Simulation summary

(1̄11) surface of monoclinic HfO₂, originally clean, then dosed with 0.8 HBr per nm², recoil ejection of HfBr from the surface, whole HfBr group kicked away from the surface along its normal, ligands shared with neighbours included, 6 Hf-O and 2 Br-Hf surface bonds, Hf 2.03 Å below the topmost atom, 1.31 nm² slab cell at 0 K; PBEsol on r²SCAN geometries (remark: not checked against measurements); E_removal (neutral HfBr to infinite separation, unrelaxed): 23.64 eV
initially clean Ge(100)-p(2×2) (asymmetric dimers) with 0.8 HBr/nm² added, recoil ejection of Br from the surface, Br knocked outward at 0° to the surface normal, no atom higher, 1 Br-Ge bond to the substrate, 1.28 nm² supercell at 0 K; r²SCAN+rVV10 on r²SCAN geometries (remark: the same calculation in r2SCAN missed its lab check on differences between elements' cohesive energies); unrelaxed removal energy of neutral Br (all atoms fixed): 3.42 eV
Si(100)(2×1) with H–Si–Si–H dimers after taking up 2.5 × 10¹⁴ HCl/cm², recoil ejection of SiHCl from the surface, recoil group: whole SiHCl, direction: outward normal, Si-Si bonds to surface: 2, depth of group's Si below highest atom: 3.12 Å, cell: 1.18 nm², temperature: 0 K; RPBE on r²SCAN geometries (remark: the same calculation in r2SCAN missed its lab check on differences between elements' cohesive energies); E_removal (neutral SiHCl to infinite separation, unrelaxed): 3.80 eV
α-cristobalite SiO2(101) with 4.9 single silanols per nm², then modified (added HF: 0.6 per nm²), recoil ejection of SiF from the surface, kick along the outward normal to the group SiF as a whole, which has 3 Si-O bonds to the surface and whose Si lies 3.13 Å below the highest atom, 1.63 nm² cell at 0 K; r²SCAN+rVV10 on r²SCAN geometries (remark: not checked against measurements); E_removal (neutral SiF to infinite separation, unrelaxed): 16.46 eV
H/Al(111) at a coverage of 3.6 atoms/nm², recoil ejection of AlH from the surface, recoil group: whole AlH, direction: outward normal, Al-Al bonds to surface: 6, depth of group's Al below highest atom: 1.61 Å, cell: 0.83 nm², temperature: 0 K; PBEsol on r²SCAN geometries (remark: the same calculation in r2SCAN missed its lab check on differences between elements' cohesive energies); E_removal (neutral AlH to infinite separation, unrelaxed): 3.35 eV
N/Cu(111) at a coverage of 4.6 atoms/nm², recoil ejection of N from the surface, nitrogen at a depth of 0.03 Å from the slab's highest atom, attached through 4 N–Cu bonds, recoiling perpendicularly outward, 0 K, 0.66 nm² cell; PBEsol on r²SCAN geometries (remark: the same calculation in r2SCAN missed its lab check on differences between elements' cohesive energies); unrelaxed removal energy of neutral N (all atoms fixed): 5.62 eV
fluorinated α-phase Al₂O₃(0001), 5.1 terminal and 5.1 bridging fluorine atoms per square nanometre, recoil ejection of O from the surface, oxygen at a depth of 2.37 Å from the slab's highest atom, attached through 3 O–Al bonds, recoiling perpendicularly outward, 0 K, 1.37 nm² cell; r2SCAN (remark: not checked against measurements); unrelaxed removal energy of neutral O (all atoms fixed): 10.07 eV
rearranged form of fluorinated β-Ga2O3(010), with terminal F and bridging F, recoil ejection of GaF from the surface, kick along the outward normal to the group GaF as a whole with ligands that it shared with its neighbours, which has 2 Ga-O, 3 Ga-F and 1 F-Ga bonds to the surface and whose Ga lies 1.57 Å below the highest atom, 1.37 nm² cell at 0 K; HSE06 on r²SCAN geometries (remark: not checked against measurements); E_removal (neutral GaF to infinite separation, unrelaxed): 11.05 eV